Simulation summary

crystal & space group & method & bulk modulus [GPa] \\
\hline
6H-Ba3YRu2O9 & - & r2SCAN & 130 \\
Y2MgPdO6 & P2_1/c & r2SCAN & 176 \\
Sr2In3Ge2 & C2/m & r2SCAN & 42 \\
Ta5As4 & I4/m & r2SCAN & 138 \\
Ba5Sr12Ca & Cmmm & r2SCAN & 11 \\
Zr6PdBi2 & P-62m & r2SCAN & 114 \\
Mg2TiAu3 & P4/mmm & r2SCAN & 107 \\
Ni4GaSi & Pmc2_1 & r2SCAN & 202 \\
ordered Ba0.5Sr0.5O & R-3m & r2SCAN & 83 \\
ErRuGe & Pnma & r2SCAN & 138 \\
CaPtGaAl2 & I4mm & r2SCAN & 88 \\
La2IrAu3Al4 & P-4m2 & r2SCAN & 110 \\